Computed values

compound  space group  method  remark  stiffness matrix element C44 [GPa]  ν (Hill average)  speed of sound (longitudinal, polycrystalline) [km s⁻¹]  S-wave velocity of the polycrystalline material [km s⁻¹]  θD from the mean sound velocity [K]
Co1 O2 Se2 Sr2 Zn1  P3m1  CHGNet 0.3.0+D3(BJ) (machine-learned potential)  not the ground state  23.74  0.364  3.937  1.822  224.8